DFT results

Ru4AgPt3Al8 [I4/mmm, no. 139] by WC -> density of states within about 0.4 eV of the Fermi energy 0.313 states/eV per atom
ordered PbGe0.25Si1.75 [P3m1, no. 156], pressurized to 4 GPa by LAK (remark: doubtful: the cell's symmetry or starting geometry may have kept it from a lower structure) -> density of states within about 0.4 eV of the Fermi energy 0.384 states/eV per atom